Compound & Case & Method & Remark & Solute segregation energy to the energetically preferred site from a substitutional site in bulk TiSi2 (negative if bound) [eV] \\
\hline
C54 TiSi2 with P substituted on Si sites at the (113) twin boundary & boundary solute density of one atom per 0.72 nm², a, b and c assigned from shortest to longest axis & PBEsol & not checked against measurements & -0.20 \\